DFT results

Zr2Au2In (space group P4/mbm) / PBEsol / enthalpy of formation: -0.55 eV atom⁻¹